DFT results

- auricupride (AuCu₃), -1.6% biaxial strain in the (001) plane: PBE (remark: doubtful) mean Fermi velocity 8.243 10⁵ m/s
- Ni2NH in P-4m2: r²SCAN mean Fermi velocity 1.761 10⁵ m/s